Calculated properties

formula  symmetry  theory  remark  energy of mixing from LaPd2As2 and LaPd2P2 in the I4/mmm structure [meV/atom]
LaPd2AsP  I4mm  LAK  doubtful: it includes the strain energy of another functional's geometry  4.078